Calculated properties

SnPt3S4Se2Te2 (Cm)
functional: r2SCAN+D3(BJ)
mass density: 7.678 g cm⁻³
mean nearest-neighbour (NN) spacing: 2.491 Å
a: 11.17 Å
b lattice parameter: 7.483 Å
lattice parameter c: 8.494 Å
β angle of the conventional unit cell: 130.6 degrees

HgCdSeS (Cc, monoclinic)
functional: r²SCAN
mass density: 6.427 g cm⁻³
mean nearest-neighbour (NN) spacing: 2.580 Å
a: 8.523 Å
b lattice parameter: 8.522 Å
lattice parameter c: 7.385 Å
β angle of the conventional unit cell: 125.2 degrees

AlCo2Pt (I-4m2, tetragonal)
functional: GGA-PBEsol
mass density: 11.50 g cm⁻³
mean nearest-neighbour (NN) spacing: 2.566 Å
a: 3.734 Å
lattice parameter c: 7.043 Å
average of the 12 shortest interatomic distances from the Co site: 2.591 Å

Al5Zn3 (Cmmm, orthorhombic)
functional: r²SCAN
mass density: 4.423 g cm⁻³
mean nearest-neighbour (NN) spacing: 2.784 Å
a: 7.879 Å
b lattice parameter: 7.929 Å
lattice parameter c: 3.979 Å
average of the 12 shortest interatomic distances from the Zn site: 2.799 Å